{"formula": "B3 titanium nitride", "xc": "PBE", "mean density of states in a window of roughly ±0.2 eV centred on E_F [states/eV per atom]": 0.429, "mean Fermi velocity ⟨v_F⟩ [10⁵ m/s]": 5.079}